First-principles data

beta-brass (CuZn) (Pm-3m), -3.6% biaxial strain in the (110) plane | WC | density of states within about 0.2 eV of the Fermi energy 0.240 states/eV per atom | average Fermi velocity 13.20 10⁵ m/s
CoMn (Pm-3m, No. 221), biaxial ε∥ = -1.5%, (111) plane | LDA | density of states within about 0.2 eV of the Fermi energy 1.052 states/eV per atom | average Fermi velocity 2.673 10⁵ m/s | spin polarisation in the vicinity of the Fermi level 76.99 % | largest local spin magnetic moment μ_spin 2.479 μB | elastic strain energy 7.719 meV per atom | ⟨σ∥⟩ (tension positive) -7.781 GPa
SnHfSe2Te2 (P3m1, No. 156) | rev-vdW-DF2 | density of states within about 0.2 eV of the Fermi energy 0.219 states/eV per atom
NiAu2Cu (C2/m), at 3 GPa | PBEsol (remark: doubtful) | density of states within about 0.2 eV of the Fermi energy 0.570 states/eV per atom
NiPtGeSi (P4mm, No. 99) | r2SCAN+rVV10 | density of states within about 0.2 eV of the Fermi energy 0.263 states/eV per atom
epsilon-TiO | GFN1-xTB (tight binding) | density of states within about 0.2 eV of the Fermi energy 0.564 states/eV per atom | relative energy vs. the C2/m polymorph 64.41 meV per atom
Ga4VHf (Pmmm, No. 47) | LDA | density of states within about 0.2 eV of the Fermi energy 0.594 states/eV per atom | spin polarisation in the vicinity of the Fermi level 15.97 % | largest local spin magnetic moment μ_spin 0.613 μB
NbSnPb2O6 (P4/mmm, No. 123) | PBEsol | density of states within about 0.2 eV of the Fermi energy 0.327 states/eV per atom